{"formula": "Ba2Zr2Co3O8", "sg": "I4/mmm", "xc": "DFT-LDA", "N(E) within ~0.4 eV of E_F [states/eV per atom]": 0.648, "near-E_F spin polarization [%]": -26.08}
{"formula": "ordered Hf0.375Ti0.625N", "sg": "P4mm", "xc": "DFT-LDA", "N(E) within ~0.4 eV of E_F [states/eV per atom]": 0.404}
{"formula": "ordered Hf0.25Ti0.75Si2", "sg": "Amm2", "case": "-1% biaxial strain in the (100) plane", "xc": "DFT-LDA", "N(E) within ~0.4 eV of E_F [states/eV per atom]": 0.273}
{"formula": "InBN2", "sg": "R32", "xc": "rev-vdW-DF2", "remark": "doubtful", "N(E) within ~0.4 eV of E_F [states/eV per atom]": 0.133}
{"formula": "MgCo6Si4Ge2", "sg": "P3m1", "xc": "BLYP", "N(E) within ~0.4 eV of E_F [states/eV per atom]": 0.486}
{"formula": "HfZrNbN3", "sg": "P-3m1", "xc": "AM05", "N(E) within ~0.4 eV of E_F [states/eV per atom]": 0.392}
{"formula": "Li2NbBiO6", "sg": "R3", "case": "R3 order with 40% unlike pairs", "xc": "DFT (PBE)", "remark": "doubtful", "N(E) within ~0.4 eV of E_F [states/eV per atom]": 0.280}
{"formula": "MnPtGe", "sg": "P6_3/mmc", "case": "no spin", "xc": "DFT-LDA", "remark": "doubtful", "N(E) within ~0.4 eV of E_F [states/eV per atom]": 1.618}
{"formula": "rutile VO2", "sg": "P4_2/mnm", "case": "spins alternating (101) planes", "xc": "DFT (PBE)", "N(E) within ~0.4 eV of E_F [states/eV per atom]": 0.788, "max. atomic spin moment m_s [Bohr magnetons]": 0.350, "energy difference E − E_FM (reference initialized as FM) [meV per V atom]": 80.18}
{"formula": "ordered WGe0.5Si0.5O4", "sg": "Pmmm", "xc": "DFT (PBEsol)", "N(E) within ~0.4 eV of E_F [states/eV per atom]": 0.325}
{"formula": "Fe2PtPd", "sg": "P4/mmm", "case": "spins alternating (100) planes", "xc": "DFT (PBE)", "N(E) within ~0.4 eV of E_F [states/eV per atom]": 1.422, "max. atomic spin moment m_s [Bohr magnetons]": 2.760}
{"formula": "Ti3Mo3Si5", "sg": "Cm", "case": "at 3 GPa", "xc": "revTPSS", "N(E) within ~0.4 eV of E_F [states/eV per atom]": 0.644}
{"formula": "TiSSe", "sg": "P3m1", "xc": "DFT (PBE)", "N(E) within ~0.4 eV of E_F [states/eV per atom]": 0.286}
{"formula": "Ni2H", "sg": "R-3m", "case": "spins ferromagnetic", "xc": "DFT (PBE)", "remark": "doubtful", "N(E) within ~0.4 eV of E_F [states/eV per atom]": 1.026, "near-E_F spin polarization [%]": -30.83}
{"formula": "Nb2MoN3", "sg": "P-6m2", "xc": "DFT (PBE)", "N(E) within ~0.4 eV of E_F [states/eV per atom]": 0.362}
{"formula": "W3ReS4Se4", "sg": "P3m1", "case": "+1% biaxial strain in the (0001) plane", "xc": "r2SCAN+D3(BJ)", "N(E) within ~0.4 eV of E_F [states/eV per atom]": 0.244, "strain energy [meV per atom]": 1.957, "direction-averaged in-plane stress σ_ip (positive for tension) [GPa]": 1.698}
{"formula": "Sr2TiRuO6", "sg": "P4/mbm", "xc": "DFT (PBE)", "N(E) within ~0.4 eV of E_F [states/eV per atom]": 0.265, "energy difference ΔE with respect to the I4/m ordered configuration [meV per atom]": 7.960}
{"formula": "TaVN2", "sg": "P-6", "xc": "r2SCAN+rVV10", "N(E) within ~0.4 eV of E_F [states/eV per atom]": 0.225}
{"formula": "InCuO", "sg": "C2/c", "xc": "RPBE", "N(E) within ~0.4 eV of E_F [states/eV per atom]": 0.199}
{"formula": "LiMg2Cd3O8", "sg": "R3m", "case": "on the lattice of LiMg2Mn3O8", "xc": "DFT (PBEsol)", "N(E) within ~0.4 eV of E_F [states/eV per atom]": 0.675}
{"formula": "TaSiC2", "sg": "P3m1", "case": "-1% biaxial strain in the (10-10) plane", "xc": "RPBE", "N(E) within ~0.4 eV of E_F [states/eV per atom]": 0.310}
{"formula": "Au7Ag3Sn2Bi3", "sg": "P3m1", "case": "at 1.5 GPa", "xc": "DFT (PBEsol)", "N(E) within ~0.4 eV of E_F [states/eV per atom]": 0.353}
{"formula": "ordered Ta0.5Nb0.5C", "sg": "R-3m", "xc": "rVV10", "N(E) within ~0.4 eV of E_F [states/eV per atom]": 0.338}
{"formula": "TaNb2N3", "sg": "P21/m", "case": "+1% uniaxial strain along [001]", "xc": "DFT (PBE)", "N(E) within ~0.4 eV of E_F [states/eV per atom]": 0.414}